Calculated properties

crystal, space group, system, theory, remark, net spin magnetic moment per cell [μ_B], max. atomic spin moment ms [μ_B]
K2Rb2OBr2, "Imm2, no. 44", "Ba_K defect (6-fold site), Ba doping level: 25%", PBE, doubtful, 0.108, 0.006
ordered In0.25Ga0.75S, "P3m1, no. 156", "Br_S defect (site 3 of 4), 1 out of 16", rev-vdW-DF2, "doubtful: the moment doesn't fit the electron count, so bands are partly filled on this k-mesh", 0.556, 0.050
wurtzite boron phosphide, -, "neutral P_i defect, 36 atoms per supercell", PBE+D3, doubtful, 0.097, 0.017
Sn3ZrS8, "R-3m, no. 166", "Sb_S defect (next to 2 Sn and 1 Zr), Sb doping level: 3.12%", PBEsol, doubtful, 0.496, 0.130
HfZrSnSe6, P3m1, "In substituting for Zr, 1 in 4", LDA, doubtful, 0.001, 0.000
rutile-type cobalt(II) fluoride, -, "Fe_Co defect, 1 out of 8", PBE, "doubtful: the moment doesn't fit the electron count, so bands are partly filled on this k-mesh", 1.309, 3.653
Ti2ZrPb3O9, "P4mm, no. 99", "Ga_Pb defect (site 2 of 3), 1 out of 6", PBE, doubtful, 0.376, 0.144
AlGaInP3, "Cm, no. 8", "neutral V_P defect (next to 1 Al, 1 Ga and 2 In), 36-atom supercell, +1.6% in-plane biaxial strain, (100)-oriented in the ordered crystal's frame", r2SCAN, doubtful, 0.424, 0.081
alpha-calcium pentafluoroaluminate, -, "Pb_Al defect, 1 out of 4", SCAN, -, 1, 0.322
ordered InP0.5As0.5, "P-4m2, no. 115", "neutral V_As defect, 32 atoms per supercell", r2SCANh, -, 1, 0.052
zirconium germanate, "P4/nbm, no. 125", "neutral F_i defect, 24 atoms per supercell", LDA, doubtful, 0.437, 0.027
ReIrLi2O6, "R-3, no. 148", "neutral V_Re defect, 40 atoms per supercell", PBE, doubtful, 5.002, 0.738
ordered Hg0.25Mg0.75S0.5Se0.5, "P3m1, no. 156", "As_Se defect (next to 1 Hg and 3 Mg), As doping level: 12.5%", r2SCAN, "doubtful: the moment doesn't fit the electron count, so bands are partly filled on this k-mesh", 0.778, 0.240
ordered AlAs0.5Sb0.5, "R3m, no. 160", "neutral V_Sb defect, 28 atoms per supercell", PBEsol, "doubtful: the moment doesn't fit the electron count, so bands are partly filled on this k-mesh", 0.852, 0.055
ordered KTa0.5Nb0.5O3, "Pmm2, no. 25", "Zr_Ta defect, 1 out of 4", PBE, "doubtful: the moment doesn't fit the electron count, so bands are partly filled on this k-mesh", 0.832, 0.056
hafnium disulfide, "I-42d, no. 122", "Al_Hf defect, Al doping level: 25%", LDA, -, 1, 0.269